Computed values

When P-doped Ge wafer (1×10¹⁷ at./cm³) with a 60 nm Ga-doped surface layer (4×10²⁰ at./cm³) after thermal processing at 850 °C for 0.003 sec is calculated with r2SCAN solubilities by mass action, with pair-diffusion equations, the surface active concentration C_act is 39.9 10¹⁹ cm⁻³.